{"formula": "CdHg2ZnTe4", "sg": "P-4m2", "case": "neutral Hg-on-Zn antisite defect (Hg_Zn), pure-element reservoirs, 32-atom supercell", "xc": "PBEsol", "formation energy [eV]": 0.46}
{"formula": "ordered HfSe1.25Te0.75", "sg": "Pm", "case": "neutral interstitial Te (Te_i), pure-element reservoirs, 24-atom supercell", "xc": "r2SCAN+D3(BJ)", "formation energy [eV]": 2.71}
{"formula": "CdZnS2", "sg": "P3m1", "case": "neutral Cd vacancy (site 3 of 3), 36-atom cell, from the pure elements", "xc": "LDA", "remark": "doubtful: it includes the strain energy of another functional's geometry", "formation energy [eV]": 3.86}
{"formula": "ordered InP0.5As0.5", "sg": "Pca21", "case": "neutral P-site vacancy (V_P), pure-element reservoirs, 32-atom supercell", "xc": "HSE06", "remark": "doubtful: it includes the strain energy of another functional's geometry", "formation energy [eV]": 1.96}